r2SCAN on r2SCAN+rVV10 geometries predicts that an N atom (bonded to 2 C and Ta, and to Si of the surface; N-C 1.49 to 1.50 Å, N-Ta 2.38 Å, N-surface Si 1.85 Å) of intact adsorbed Ta(NMe2)5 on bare (0001) face of beta-Si3N4 (coverage 0.67 per nm²) (remark: the surface is metastable, as it has a lower form; at best metastable, as a reacted form is lower) has a Bader charge on N in the ground state of -1.47 e, a Bader charge of N with the core hole (hole charge included) of -1.31 e and an increase in the adsorbate's Bader electron population with the core hole (an overestimate of the charge transfer) of 0.20.
r2SCAN on r2SCAN+rVV10 geometries predicts that an N atom (bonded to 2 H and N, and to Hf of the surface; donating an H bond to F; one of 2 alike) of intact adsorbed N2H4 on monoclinic HfO2(001) after fluorination, with 7.6 F atoms/nm² in bridge sites (coverage 0.95 per nm²) (remark: one of several forms of this termination; the surface is metastable, as it has a lower form) has a Bader charge on N in the ground state of -0.82 e, a Bader charge of N with the core hole (hole charge included) of -0.93 e, an increase in the adsorbate's Bader electron population with the core hole (an overestimate of the charge transfer) of 0.21 and a difference between the highest and lowest initial-state N 1s shifts of like atoms of 0.10 eV.